First-principles data

Crystal; Space group; System; Functional; Remark; Substitution energy E_sub [eV]
Ca3Ga2Ge4; C2/m; As substituting for Ge (next to 1 Ga and 2 Ge), 1 in 12; HSE06; -; -0.16
KCNSe; P21/c; Rb substituting for K, 1 in 8; PET-OMAD-S (machine-learned potential); -; -0.01
alpha-WP₂; -; Si at the P position (Si_P) (8-fold site), substitution level 1/24; r2SCAN+SOC; doubtful: it includes the strain energy of another functional's geometry; 0.20
Pd2Si; P31m; Rh substituting for Pd (4-fold site), 1 in 18; AM05; doubtful: it includes the strain energy of another functional's geometry; -0.05
Cu3Au-type VPt₃; -; Fe at the Pt position (Fe_Pt), substitution level 1/24; r²SCAN; doubtful: the run may have ended in a false, metastable or unconverged electronic or spin state; 0.65
Ti₃WGe₄Si₄; #3; Nb at the Ti position (Nb_Ti) (next to 6 Ge, 4 Si, 2 Ti and 2 W), substitution level 1/6; PBEsol; -; 0.41
La₂AuCu₄Si₃; #21; Sb at the Si position (Sb_Si) (4-fold site), substitution level 1/9; PBEsol; -; -0.30
Pd₅Se₂; #2; I at the Se position (I_Se), substitution level 1/8; r²SCAN; -; 1.13
TaS₂; #166; W at the Ta position (W_Ta), substitution level 1/8; MACE-MPA-0 (machine-learned potential); doubtful: it includes the strain energy of another functional's geometry; 1.30
CrNi₈; #139; Mn at the Ni position (Mn_Ni) (next to 1 Cr and 11 Ni), substitution level 1/24; SevenNet-0 (machine-learned potential); -; -0.16
CsCl-type CoSi; -; Zn at the Si position (Zn_Si), substitution level 1/16; OFR2; doubtful: it includes the strain energy of another functional's geometry; -0.49
Sr2VNbO6; C2/m; Ba substituting for Sr, 1 in 6; HSE06; doubtful: it includes the strain energy of another functional's geometry; 0.13
MgPbF6; R-3; In substituting for Pb, 1 in 4; TM; doubtful: it includes the strain energy of another functional's geometry; 0.59
Mo₂Ru₃Ni₃; #187; Pt at the Ru position (Pt_Ru), substitution level 1/9; r²SCAN; -; -0.61
CrMnAs; #129; Ti at the Mn position (Ti_Mn), substitution level 1/8; r²SCAN; doubtful: it includes the strain energy of another functional's geometry; -0.98
monoclinic wolframite ScNbO₄; -; Ca at the Sc position (Ca_Sc), substitution level 1/4; HSE06; -; 4.73
MgZnO₂; #10; Se at the O position (Se_O) (next to 4 Mg and 2 Zn), substitution level 1/16; r2SCAN+D3(BJ); -; 6.36
BaCa₃Pd; #221; Cd at the Pd position (Cd_Pd), substitution level 1/8; r²SCAN; doubtful; 1.18
V4MnAl; P4/mmm; Ti substituting for V (next to 4 Al, 1 Mn and 9 V), 1 in 16; r2SCAN+SOC; -; -0.22
In₅AlP₄As₂; #115; Sn at the In position (Sn_In) (next to 4 As), substitution level 1/20; r2SCAN+SOC; doubtful: it includes the strain energy of another functional's geometry; 1.34
Mg₂Cd₃HgS₆; #8; Sb at the S position (Sb_S) (next to 3 Cd and 1 Mg), substitution level 1/18; r²SCAN; -; 3.21
titanite-type CaGe₂O₅; #15; Se at the Ge position (Se_Ge) (6-fold site), substitution level 1/8; r2SCAN+D3(BJ)-ATM; -; 5.04
NbAu2; P6/mmm; Cd substituting for Nb, 1 in 9; r²SCAN; doubtful; 0.87
BaGa₄O₇; #15; N at the O position (N_O) (site 3 of 4), substitution level 1/14; PBEsol+D3; doubtful: it includes the strain energy of another functional's geometry; 4.53
BaCuAlSi₂; #119; Sn at the Si position (Sn_Si), substitution level 1/10; PBEsol; -; 0.08
Ba2SrO3; Fddd; N substituting for O (site 1 of 2), 1 in 12; r²SCAN; -; 5.24
cubic Gd₂O₃; -; H at the O position (H_O), substitution level 1/24; SevenNet-0 (machine-learned potential); -; 4.58
K₂B₂S₇; #2; Sr at the K position (Sr_K), substitution level 1/8; r²SCAN; -; -0.62
Nb₁₄MoRh; #123; W at the Nb position (W_Nb) (site 1 of 5), substitution level 1/28; r²SCAN; -; -0.02
La₂W₂O₉; #2; Ge at the W position (Ge_W) (5-fold site), substitution level 1/4; r²SCAN; doubtful: two programs disagree under PBEsol; 6.38
TaW₂MoP₄; #156; B at the P position (B_P) (next to 3 Mo and 3 W), substitution level 1/16; r²SCAN; -; 0.73
Sr₃NBi; #194; P at the N position (P_N), substitution level 1/6; PBEsol; -; 0.80